DFT results

Bi2 Lu1 V1 (space group P-3m1); r2SCAN+rVV10; theoretical energy gap: 0.00 eV
tetragonal TlInSe2 (space group I4/mcm); r2SCAN+rVV10; theoretical energy gap: 0.92 eV; vs lab value: band gap = 1.2 eV (indirect)
K6 O1 Se2 (space group Cmce), start: r²SCAN; GW (G₀W₀@r2SCAN); theoretical energy gap: 2.85 eV
Hf3V8Mn (space group P-4m2); DFT (r2SCAN); theoretical energy gap: 0.00 eV